GGA-PBE gives tetragonal Y2O3 (yttrium(III) oxide) [#114] (fixed Bi2O3 cell) a calculated band gap of 3.18 eV. In the lab, unstrained Y2O3 (Ia-3) shows a band gap of 5.6 eV (approximate).
HSE gives monoclinic MgMnS2 [#12] (applied [001]–[010] shear of +2.25%) a calculated band gap of 3.11 eV.
DFT-LDA gives NaBiSn2O6 [P4mm] (at 4.5 GPa) a calculated band gap of 1.53 eV.
HSE gives In2Al4NP5 [Cm] a calculated band gap of 0.66 eV.
PBE+D3 gives In2GeSiO7 [Cm] (-3% biaxial strain in the (001) plane, other dimensions held) a calculated band gap of 2.71 eV.
PBE+D3(BJ) predicts that tetragonal silicon disulfide has a calculated band gap of 2.88 eV.
r2SCAN+D3(BJ) gives trigonal CdSiN2 [#156] (under 10 GPa pressure) a calculated band gap of 0.00 eV.
PBE0@PBE predicts that a sheet of CdTeMoO6 has a calculated band gap of 5.39 eV.
GGA-PBEsol predicts that GeSi2O6 [C2] has a calculated band gap of 4.52 eV.
GGA-PBEsol gives HfRhGe [P-62m] (+2.25% biaxial strain in the (0001) plane, other dimensions held) a calculated band gap of 0.00 eV.
r2SCANh predicts that monoclinic Bi4AsO4I [#12] has a calculated band gap of 0.94 eV.
HSE06@PBE gives trigonal Zn6SSe3Te2 [#156] (under 4.5 GPa pressure) a calculated band gap of 1.31 eV.
HSE06@PBE gives a sheet of MoW3S2Se6 (-1% biaxial strain in its plane) a calculated band gap of 2.08 eV.
r²SCAN predicts that rhombohedral PtIrNiAl [#160] has a calculated band gap of 0.00 eV.
vdW-DF-C09 predicts that Ti2FeAlO6 [Pmm2] has a calculated band gap of 0.00 eV.
GGA-PBEsol gives rhombohedral Pd4Ni3 [#166] (moments aligned ferromagnetically) a calculated band gap of 0.00 eV.